DFT results

Within r2SCAN+D3(BJ), CuOBr (Pna21) is found to have a formation enthalpy of -0.46 eV per atom.
NbV2P (Cmcm) was studied in optPBE-vdW (remark: doubtful: it includes the strain energy of another functional's geometry), where its formation enthalpy equals -0.67 eV per atom.